DFT results

HSE06 hybrid DFT run on Ta7Cr (space group R-3m, No. 166), neutral B_{i} center, 32-atom cell, Cr-rich (remark: doubtful: it includes the strain energy of another functional's geometry) finished: formation energy E_f = -0.76 eV
DFT (PBEsol) run on ScCu2InO4 (space group R-3m), neutral Cu-on-Sc antisite, 32-atom cell, from the pure elements finished: formation energy E_f = 8.20 eV
WC run on SrPdAg4 (space group P-6m2, No. 187) finished: density of electronic states g(E) within roughly 0.4 eV on either side of the Fermi level = 0.288 states/eV per atom
WC run on Sc4AsS3(100) surface (space group I4/mmm, No. 139), 10.4 Å film finished: computed E_g = 0.00 eV